First-principles data

## amorphous SiO₂ with a surface OH density of 4.1 nm⁻², C atom (bonded to H, O and 2 C) of intact adsorbed AlMe2(OiPr), coverage 0.69 per nm²
r2SCAN ΔSCF on r2SCAN+rVV10 geometries results
remark: its lab check passed, but had no case like this; one small patch, and a learned potential made the glass; the surface is metastable, as it has a lower form; at best metastable, as a reacted form is lower
C 1s XPS peak position on a binding-energy scale zeroed at the adsorbate-free surface's vacuum level and calibrated with one measured line: 292.74 eV

## hydroxylated monoclinic HfO₂ (-111) facet with 2.3 terminal OH and 2.3 μ-OH groups per nm², C atom (bonded to 2 H and 2 C; one of 2 alike) of intact adsorbed BuOH, coverage 0.76 per nm²
HSE06 ΔSCF on r2SCAN+rVV10 geometries results
remark: its lab check passed, but had no case like this
C 1s XPS peak position on a binding-energy scale zeroed at the adsorbate-free surface's vacuum level and calibrated with one measured line: 290.52 eV

## low-density a-InGaZnO₄ model with ρ = 4.75 g·cm⁻³, In atom (with a share of the trapped electrons; neighbours O at 2.12, 2.14, 2.16 and 2.33 Å; nearest metal In at 2.90 Å; 3.68 Å from the defect) at an O vacancy holding one H (charge -1; as H on metal; the missing O was bonded to 3 In; nearest metals In at 2.0 Å, In at 2.2 Å, In at 2.3 Å, Ga at 3.2 Å and Zn at 3.6 Å)
r2SCAN ΔSCF results
remark: not checked against measurements; a learned potential made the glass; it may ionize in a larger cell; metals trap two of the electrons, and in HSE06 such forms are almost never as stable as charge +1; without the cell's charged background, about 0.2 eV higher per unit of positive charge
E_B(In 3d) − ⟨E_B(In 3d, defect-free film)⟩: -0.76 eV

## H₂S on Ir(111) bearing a (2×2) quarter layer of O at fcc sites, coverage 0.98 per nm², intact
vdW-DF2 results
min. d(S–Ir), adsorbate S to surface Ir: 2.46 angstrom

## Cu substituting for Al at the Σ5 (310)[001] symmetric tilt grain boundary in L12 Al3Sc, one solute atom per 1.06 nm²
r2SCAN results
remark: not checked against measurements
Rice-Wang change in work of separation per solute atom, solute at its most stable site on either fracture surface (negative if embrittling): 0.38 eV
solute-induced change in work of separation, with the solute at its most stable site on either fracture surface: 0.06 J/m2
surface segregation energy from a substitutional site in bulk Al₃Sc, solute at its most stable site on either fracture surface (negative if bound): -0.33 eV

## amorphous In-Zn oxide (In:Zn = 1:3), O atom (bonded to 1 In and 3 Zn at 1.97 to 2.26 Å), defect-free, quenched sample 1
r2SCAN with semicore states results
remark: such values missed their lab check; a learned potential made the glass
¹⁷O quadrupolar coupling constant C_Q: -3.24 MHz

## H-covered Si(001)-2×1, reaction Si2H6(g) + H* → Si2H5* + H2(g) (exchange with a surface group; the molecule's Si atom gives one of its own H atoms to the leaving group, and takes the surface's) at a surface Ge atom next to Si, 2.36 nm² cell
transition-state theory on rev-vdW-DF2//r2SCAN+rVV10 results
remark: not checked against measurements
log₁₀ of the first-order rate constant for reaction from the adsorbed state, in s⁻¹, at 800 °C: 4.5

## dissociative attachment process e + Se(CF₃)Cl → Cl⁻ + Se(CF₃) in the gas phase
PBE0-D3(BJ)//ωB97X-D3(BJ) results
remark: not checked against measurements
reaction threshold energy from thermochemistry at 0 K: -0.89 eV

## Ni₂Zn₃Si [Fd-3m], r2SCAN structure
r2SCAN results
average Fermi velocity: 6.39 ×10⁵ m/s

## Re(0001) with its terrace covered by 1.0 Cl per nm², etch step *Re + *Cl → ReCl(g) (the Re is an adatom, and takes Cl from the terrace), 1.05 nm² cell
rev-vdW-DF2//r2SCAN+rVV10 results
remark: not checked against measurements
forward activation energy: 0.61 eV
transition-state energy relative to the adsorbed products: 0.85 eV

## Mg-decorated Σ5 (310)[001] symmetric tilt grain boundary in bcc Mo, substituting for Mo, 1.27 solute atoms per nm²
LAK + Landauer transport results
remark: the same calculation in r2SCAN missed its lab check on pure metals' clean boundaries; may not be converged
ΔRA relative to the clean boundary: 0.195 fΩ m²
ASR (area-specific resistance): 0.898 fΩ m²
electron reflection coefficient R (mean): 51.5 %
G/A (Landauer): 0.5734 ×10¹⁵ S/m²

## the aqueous half-reaction [Cu(C3H4N2)2(H2O)4]²⁺ + e⁻ ⇌ [Cu(C3H4N2)2]⁺ + 4 H2O, ligand, in any protonation state: pyrazole
PBE0-D3(BJ)/SMD//B3LYP-D4 with no outer waters and a literature proton hydration energy results
remark: the same calculation in ωB97M-V/SMD missed its lab check; the method's mean absolute error on like measurements is 0.38 V
standard-state reduction potential referenced to SHE: 0.79 V

## neutral Kr atom interacting with a neutral Sb atom in vacuum, lowest electronic state found, the interaction energy over the bare nuclei's repulsion
scalar-relativistic r2SCAN results
remark: not checked against measurements
screening function χ at an internuclear separation of 1.3 Å: 0.00358
screening function χ at an internuclear separation of 1.4 Å: 0.00269
screening function χ at an internuclear separation of 1.5 Å: 0.00201
screening function χ at an internuclear separation of 1.6 Å: 0.00150
screening function χ at an internuclear separation of 1.8 Å: 0.000838
screening function χ at an internuclear separation of 2 Å: 0.000479

## HNEt2 adsorbed on bare Si(100), with buckled dimers (p(2×2)), coverage 0.85 per nm², intact
r2SCAN+rVV10 results
slab deformation energy: 0.26 eV
adsorbate deformation energy: 0.24 eV
adsorbate-surface interaction energy E_int at the adsorbed geometry: -2.53 eV
non-local van der Waals contribution to the adsorption energy: -0.35 eV

## neutral V atom interacting with a neutral Ni atom in vacuum, lowest electronic state found, relative to the separate atoms
scalar-relativistic CCSD(T) results
remark: not checked against measurements
pair potential V(r) at r = 0.25 Å: 7117.7 eV
pair potential V(r) at r = 0.3 Å: 4568.1 eV
pair potential V(r) at r = 0.35 Å: 3096.4 eV
pair potential V(r) at r = 0.4 Å: 2196.9 eV
pair potential V(r) at r = 0.45 Å: 1576.4 eV
pair potential V(r) at r = 0.5 Å: 1099.9 eV

## amorphous gallium zinc oxide (Ga:Zn = 1:5 in atomic ratio) with interstitial hydrogen, mean over sites
HISS results
remark: a learned potential made the glass; not checked against measurements; a larger cell would probably lower r2SCAN's barrier at most sites
smallest single-jump barrier for metal-bonded H to form a hydroxyl group, charge state -1: 1.28 eV